DFT results

Q: What does r2SCAN meta-GGA give for the (101) surface of Sc₂Os (Pnma, no. 62)?
A: The workfunction is 3.5 eV.

Q: What does r2SCAN meta-GGA give for the (100) surface of Ca₆Au₅ (Immm, no. 71)?
A: The workfunction is 2.9 eV.

Q: What does r2SCAN meta-GGA give for the (012) surface of Zr₂Fe₂GeSi (Pmma, no. 51)?
A: The workfunction is 3.4 eV.

Task: estimate the r2SCAN meta-GGA result for the (110) surface of Mg₂Ni₃Pt (Cmcm, no. 63).
Answer: workfunction 4.0 eV

Q: What does r2SCAN meta-GGA give for the (112) surface of TaNiPt2 (I4/mmm) (no spin)?
A: The workfunction is 5.1 eV.

Q: What does r²SCAN+rVV10 give for the (110) surface of Zr₂As (I4/mmm, no. 139)?
A: The workfunction is 3.7 eV.

Q: What does r2SCAN meta-GGA give for the (101̄3) surface of Pt₂B (P6₃/mmc, no. 194)?
A: The workfunction is 5.2 eV.

Q: What does r2SCAN meta-GGA give for the (101̄1) surface of TiTa₄N₅ (R3̄m, no. 166)?
A: The workfunction is 3.8 eV.

Task: estimate the r2SCAN meta-GGA result for the (0001) surface of Nb₃Mo₂Si₃C (P6₃/mcm, no. 193).
Answer: workfunction 4.1 eV

Q: What does DFT (PBEsol) give for the (110) surface of A15 Mo₃Ir?
A: The workfunction is 4.4 eV.

Q: What does r2SCAN meta-GGA give for the (201̄) surface of Hf₃CoSi₃ (C2/m, no. 12)?
A: The workfunction is 3.5 eV.

Task: estimate the r2SCAN meta-GGA result for the (101̄) surface of LuZrCo₂Si₂ (P2₁/m, no. 11).
Answer: workfunction 3.2 eV